First-principles data

- intermetallic TaPd9Ga2 in P4/mmm, no. 123, neutral palladium on the tantalum site (PdTa), 48-atom supercell, elemental reference states: HSE (remark: doubtful: it includes the strain energy of another functional's geometry) formation energy E_f 2.8 eV
- Hg2Zn3Se2Te3 in Cm, neutral Hg-on-Zn antisite (site 3 of 3), 30-atom cell, from the pure elements: r2SCAN+D3(BJ) (remark: doubtful: it includes the strain energy of another functional's geometry) formation energy E_f 0.9 eV
- intermetallic Sr4Zn3Ga in Pmm2, no. 25, neutral gallium vacancy (VGa), 32-atom supercell, elemental reference states: HSE (remark: doubtful: it includes the strain energy of another functional's geometry) formation energy E_f 1.2 eV
- CrRh7 in Fm-3m, neutral Rh vacancy (next to 2 Cr and 10 Rh), 32-atom cell, Rh-rich: GGA-PBEsol formation energy E_f 2.3 eV